Computed values

* the gas-phase dissociation GaMe2Et → GaMe2 + C2H5: B2GP-PLYP-D3(BJ)//ωB97X-D3(BJ) (remark: not checked against measurements) bond dissociation energy at 0 K 2.98 eV
* gas-phase dissociation BMe(NEtMe) → B(NEtMe) + CH3: ωB97M-V//ωB97X-D3(BJ) (remark: not checked against measurements) bond dissociation energy at 0 K 2.82 eV
* Pt–F bond in gas-phase PtF: B2GP-PLYP-D3(BJ)//ωB97X-D3(BJ) (remark: not checked against measurements; a ground state's spin is unsure) bond dissociation energy at 0 K 3.42 eV
* reaction AlH₃(NH₃)(g) → AlH₃(g) + NH₃(g): r2SCAN-D4//ωB97X-D3(BJ) (remark: not checked against measurements) bond dissociation energy at 0 K 1.19 eV